Simulation summary

At the DD-PBE0 on HSE06 geometries level, the zirconium-hafnium pair (ZrAl–HfAl) in alpha-Al2O3 (charge +1, spin 1/2, about C3 symmetry, nucleus: Al with 6 O at 1.81 to 2.01 Å, 3.65 Å from the atom with the most spin, mean of 3 alike) (remark: the isotropic part lacks core polarization) shows a ²⁷Al isotropic hyperfine coupling constant of 2.84 MHz and a ²⁷Al anisotropic hyperfine constant b (A∥ = a + 2b) of 0.38 MHz.